crystal	symmetry	system	functional	remark	result
α-cristobalite SiO2(101) with 4.9 single silanols per nm²	-	reaction O-Fe(C5H5)* + NH3 → O-Fe(NH2)* + CpH (co-reactant's ligand exchange; following O-H* + FeCp2 → O-Fe(C5H5)* + CpH; the grafted Fe is bonded to one O and one OH of the surface), 1.63 nm² cell	transition-state theory on ωB97M-V//r²SCAN+rVV10	r2SCAN+rVV10 missed its lab check on barriers; a lower path may exist	log10 of the rate of crossing the barrier in s⁻¹ (from the gas at 1 Torr, per free site, 200 °C) -5.6; log10 of the rate of crossing the barrier in s⁻¹ (from the gas at 1 Torr, per free site, 300 °C) -4.2; log10 of the rate of crossing the barrier in s⁻¹ (from the gas at 1 Torr, per free site, 400 °C) -3.3; log10 of the rate constant of crossing the barrier in s⁻¹ (from the adsorbed state, 100 °C) -9.3; log10 of the rate constant of crossing the barrier in s⁻¹ (from the adsorbed state, 200 °C) -4.7; log10 of the rate constant of crossing the barrier in s⁻¹ (from the adsorbed state, 300 °C) -1.7
amorphous phase of In-Ga-Zn-O with 4:1:1 cation stoichiometry	-	O atom (bonded to 2 In and 1 Ga; 3.33 Å from the defect) at interstitial H (charge -1; as H on metal; nearest metals Ga at 1.6 Å, In at 2.8 Å, In at 3.1 Å, In at 3.3 Å and Ga at 3.3 Å)	r²SCAN	not checked against measurements; a learned potential made the glass; usually not the lowest form at this charge; without the cell's charged background, about 0.2 eV higher per unit of positive charge; with the core hole its sign may differ	initial-state O 1s binding-energy shift (relative to its element's mean in the defect-free film) -0.58 eV; initial-state O 1s binding-energy shift (relative to the same atom without the defect) -0.36 eV
baddeleyite-type HfO2	-	(Al_Hf + Al_Hf) complex, charge -1, spin 1/2, about C1 symmetry, nucleus: Hf with 7 O at 2.03 to 2.32 Å, 4.81 Å from the atom with the most spin	DD-PBE0 on HSE06 geometries	this charge is never the stable one; the isotropic part lacks core polarization	isotropic ¹⁷⁷Hf hyperfine coupling a 1.47 MHz; axial ¹⁷⁷Hf hyperfine coupling b (A∥ = a + 2b) 0.27 MHz
(CH3)2NNH2(ad) on an Ir(111) slab preloaded with 1.9 C5H4Et groups per nm²	-	1.61 nm² cell	r²SCAN+rVV10//rev-vdW-DF2	the same calculation in rev-vdW-DF2 missed its lab check on clean surfaces	adsorption energy (negative if bound) -1.44 eV
W in place of Ni at the NiAl(110)/2L graphene coincidence interface	-	one solute atom per 1.04 nm², matched at 9:20 surface cells, rotated by 30°, graphene strained by 0.8% and -1.2%	rev-vdW-DF2	not checked against measurements; an idealized interface, with no sites tried inside the graphene	segregation energy from a substitutional site in bulk NiAl (negative if bound) (most stable site) -0.04 eV
In vacancy near the HfO2/InAs(001) interface with In termination	-	1.0 Å into the InAs from interface 2, the lower cation-terminated (001) face of InAs against HfO2, at a site bonded to 2 As + 2 O	TASK	one site in one model; shallow levels aren't counted; the defect moves or rebonds away from this site	stable charge with the Fermi level at the VBM of InAs 3 e; stable charge with the Fermi level at the CBM of InAs 1 e
monoclinic ZrO2	P21/c	point defect As_O, on the O site with 3 Zr neighbours at a mean 2.09 Å, net spin 0 μB at charge +3 and 1 μB at charge +2, in a metastable form at charge +3	r²SCAN	it has rearranged away from the named sites; one charge is never the lowest (negative U); the host also self-traps holes; such energies were too low in their lab check	vertical emission energy if radiative (hole capture at charge +2) 0.65 eV; vertical photoionization energy (hole release from charge +3) 3.40 eV
gaseous VCl3(OSiMe3)	-	name: trichloro(trimethylsiloxo)vanadium	G0W0@ωB97X-D3(BJ)//ωB97X-D3(BJ)	not checked against measurements	binding energy of occupied level 19 (counted from the highest, with levels of like energy grouped) 15.1 eV; binding energy of occupied level 20 (counted from the highest, with levels of like energy grouped) 17.3 eV; binding energy of occupied level 21 (counted from the highest, with levels of like energy grouped) 22.6 eV; binding energy of occupied level 22 (counted from the highest, with levels of like energy grouped) 23.5 eV; binding energy of occupied level 23 (counted from the highest, with levels of like energy grouped) 24.7 eV; binding energy of occupied level 24 (counted from the highest, with levels of like energy grouped) 30.3 eV
crystalline ZnSe (F-43m) containing 6.25 Cu_Zn impurities per hundred Zn sites (1.4×10²¹ cm⁻³)	-	periodic array of neutral dopants, at the undoped r2SCAN lattice, no spin-orbit coupling	TASK on r²SCAN geometries	not checked against measurements; its carriers are neither clearly free nor bound; the valence band edge is ill-defined	calculated mean energy of the minority-spin Cu d level in the gap (above the valence band edge) 0.080 eV; calculated bottom of the minority-spin Cu d level in the gap (above the valence band edge) -0.10 eV; calculated top of the minority-spin Cu d level in the gap (above the valence band edge) 0.360 eV; filling of the minority-spin Cu d level in the gap 74 %; share on Cu of the minority-spin Cu d level in the gap 53 %
amorphous phase of In-Ga-Zn-O with 3:1:1 cation stoichiometry	-	98 O atoms, defect-free, quenched sample 5	r²SCAN	not checked against measurements; a learned potential made the glass	standard deviation over atoms of the initial-state O 1s shift 0.31 eV; lowest initial-state O 1s binding-energy shift (relative to their mean) -0.70 eV; highest initial-state O 1s binding-energy shift (relative to their mean) 0.72 eV
polar Pca2₁ phase of HfO2 with 9.38 cat.% Y and 9.38 cat.% V	-	stress-free, one quasi-random Hf26Y3V3O64 cell	r²SCAN+rVV10	not checked against measurements; the cell is held, and may deform if free	mean optical permittivity 4.96
TiB2	P6/mmm	point defect N_i, another low site, N next to 2 B and 3 Ti, 1.61 Å from the nearest ideal B site	r²SCAN	-	Bader charge of N -1.92 e; Bader volume of N 8.4 Å³
ZrS2	P-3m1	1T polytype, in shear on (0001) along [2-1-10], other stresses relaxed	r²SCAN+rVV10	this method missed its lab check; the indices depend on the axes' setting, which may be turned 180° about c from the usual one	ideal shear strength (first peak of the true stress) 0.51 GPa; ratio of the ideal strength to the shear modulus 0.051
transition state of the gas-phase ligand exchange AlF3 + Si(CH3)3(N(CH3)2) → Al(N(CH3)2)F2 + SiF(CH3)3	-	singlet path	ωB97X-D3(BJ)	-	Al-F distance (breaking bond) 1.81 Å; Al-F Mayer bond order (breaking bond) 0.60; Si-N distance (breaking bond) 2.36 Å; Si-N Mayer bond order (breaking bond) 0.37; Al-N distance (forming bond) 1.84 Å; Al-N Mayer bond order (forming bond) 0.84
polar Pca2₁ phase of ZrO2 with 6.25 cat.% Y and 3.12 cat.% Mo	-	stress-free, one quasi-random Zr29Y2MoO64 cell	r²SCAN+rVV10	-	mean static permittivity (at fixed strain) 26.5; static permittivity along the long axis a (at fixed strain) 22.0; static permittivity along b (at fixed strain) 28.6; static permittivity along the polar axis c (at fixed strain) 29.0
a-Si3N4 surface at coverages of 4.3 nm⁻² for NH2 and 4.3 nm⁻² for NH	-	etch step (*N)3Si(OH) + H2O(g) → (*N)2Si(OH)2 + *NH (H2O breaking the Si-N back bond), at the Si that starts bonded to O at 1.65, N at 1.73, N at 1.78 and N at 1.79 Å, whose 1.79 Å bond breaks, 1.16 nm² cell	rev-vdW-DF2//r²SCAN+rVV10	r2SCAN+rVV10 missed its lab check on barriers; its edge-sharing tetrahedra may be unusually reactive; one patch of a glass that a learned potential made; one site of one small amorphous model; the surface is metastable, as it has a lower form	activation barrier (from the adsorbed state) 0.97 eV; transition-state energy (relative to the separated reactants) 0.17 eV; reverse barrier 1.69 eV
amorphous phase of In-Ga-Zn-O with 5:1:6 cation stoichiometry	-	O atom (bonded to 2 In and 2 Zn; 2.91 Å from the defect) at an O vacancy holding one H (charge -1; as H on metal; the missing O was bonded to 1 In, 1 Ga and 2 Zn; nearest metals Ga at 1.5 Å, Zn at 1.9 Å, In at 2.0 Å, Zn at 2.7 Å and Zn at 2.8 Å)	r²SCAN	not checked against measurements; a learned potential made the glass; it may ionize in a larger cell; metals trap two of the electrons, and in HSE06 such forms are almost never as stable as charge +1; without the cell's charged background, about 0.2 eV higher per unit of positive charge; with the core hole its sign may differ	initial-state O 1s binding-energy shift (relative to its element's mean in the defect-free film) 0.10 eV; initial-state O 1s binding-energy shift (relative to the same atom without the defect) 0.14 eV
AlAs	-	(Va_As + C_As) complex, charge +2, Cs symmetry, local vibrational mode: the 8th highest of 8, mostly of atoms other than the defect's C, in a phonon gap	r²SCAN	its lab check passed, but had no case like this; the structure may be metastable in r2SCAN	harmonic wavenumber 260 cm-1; harmonic wavenumber (¹³C in place of ¹²C at the defect's C) 259 cm-1
Al2O3 on InGa3Zn2O8 (both amorphous)	-	Al atom (bonded to 4 O at 1.79 to 2.11 Å and 1 N at 1.84 Å; bonded to the added N; 3.6 Å into the amorphous Al2O3 from the interface) at an O vacancy with added N (charge -1; 5.4 Å into the amorphous Al2O3 from the interface) in a stack	r²SCAN ΔSCF on HSE06 geometries	atoms' shifts narrowly missed their lab check; one small model of the interface; includes a wider rearrangement of the stack; the frozen core made Al's shifts 12% off in test molecules	core-level Al 2p binding-energy shift (relative to the same atom without the defect) -0.50 eV
otherwise H-terminated Si(110)	-	band of the symmetric Ga-C stretch of CH3 bonded to Ga (one mode per cell) at the reacting site after the step Ga(CH3)3(g) → Ga(CH3)2* + CH3* (at two bonded surface atoms (bare Si and bare Si)), 1.3 nm² cell	PBEsol	not checked against measurements; the product may have lower forms	infrared intensity (per cell, field normal to the surface) 12 km/mol
decomposition of surface-bound SiH3N(CH3)2 to surface-bound SiH2N(CH3)2 and H on Si-terminated PtSi(011) (b < a < c) bearing an Pt precoverage of 17.7 per nm²	-	1.58 nm² cell	RPBE//rev-vdW-DF2	the saddle has no imaginary mode on a rigid slab	energy of the transition state relative to the gas-phase reactant -0.12 eV
GaAs	F-43m	Bi on As's site at the Ga core of the perfect 60° dislocation, Burgers vector 1/2⟨110⟩, line along ⟨110⟩, glide plane (111), core structure: glide set, with a 5/7 ring and a single period, one defect per 16.0 Å of line	HSE06 on r²SCAN geometries	the same calculation in r2SCAN missed its lab check in Si	binding energy to the dislocation (positive if they attract, charge 0) 0.80 eV
Hf(NMe2)4 adsorbed on GaN(0001), with three F for every four top Ga atoms	-	coverage 0.95 per nm², intact	rev-vdW-DF2//r²SCAN+rVV10	not checked against measurements; partly dissociated, with a bond stretched by over 18%; the slab has an unscreened polarization field; a bond of the surface opens	adsorption energy (negative if bound) -4.34 eV
a Si vacancy near the interface of SiO2 on Si(111)	-	4.7 Å into the Si from interface 2, at a site bonded to 4 Si, Fermi level at the VBM of Si, against Si	HSE06	one site in one model; a nearby site is lower; a lower state of another sort isn't counted; includes a wider rearrangement of the stack; its rebonding leaves an atom further out short of a bond; not converged with the cell's size; not checked against measurements	formation energy (charge +2) 3.91 eV